We ran r2SCAN on a Rh6CuAl5(1 1 0) slab (No. 65) and found that its work function Φ is 4.38 eV.